Simulation summary

Calculations on Ag on Al's site in wurtzite AlN in P63mc (charge 0, spin 1, about C1 symmetry, nucleus: Al with 4 N at 1.88 to 1.90 Å, 4.6 Å from the atom with the most spin) with DD-PBE0 on HSE06 geometries (remark: the isotropic part lacks core polarization) yield an isotropic ²⁷Al hyperfine coupling a of -8.19 MHz and an axial ²⁷Al hyperfine coupling b (A∥ = a + 2b) of 0.35 MHz.
With r²SCAN on HSE06 geometries, we obtain for the (V_{O} + V_{O}) complex in θ-alumina (charge +1, spin 1/2, on the O site with 3 Al at a mean 1.83 Å and the O site with 3 Al at a mean 1.79 Å, about C1 symmetry, nucleus: Al with 5 O at 1.83 to 1.96 Å, 3.23 Å from the atom with the most spin) (remark: this charge is never the stable one; the isotropic part lacks core polarization) an isotropic ²⁷Al hyperfine coupling a of 35.9 MHz and an axial ²⁷Al hyperfine coupling b (A∥ = a + 2b) of 3.62 MHz.